| formula | system | functional | remark | log10(r/s⁻¹) for barrier crossing per vacant site from the gas at 1 Torr and 25 °C | log10(r/s⁻¹) for barrier crossing per vacant site from the gas at 1 Torr and 250 °C | log10(r/s⁻¹) for barrier crossing per vacant site from the gas at 1 Torr and 600 °C | log₁₀ of the surface reaction rate constant k (s⁻¹) from the adsorbed state at 25 °C | log₁₀ of the surface reaction rate constant k (s⁻¹) from the adsorbed state at 250 °C | log₁₀ of the surface reaction rate constant k (s⁻¹) from the adsorbed state at 600 °C |
|---|---|---|---|---|---|---|---|---|---|
| hydroxylated α-quartz SiO<sub>2</sub>(10-10) with 7.6 vicinal silanols nm⁻² | etch step (*O)SiF3 + HCl(g) → *OH + SiClF3(g) (HCl breaking the last Si-O back bond; once the site has reacted with 2 HF), 1.31 nm² cell | transition-state theory on HSE06-D3(BJ)//r²SCAN+rVV10 with a ωB97M-V cluster correction | r2SCAN+rVV10 missed its lab check on barriers; a higher saddle may lie on the way | -17.3 | -9.1 | -4.7 | -13.0 | -2.4 | 3.2 |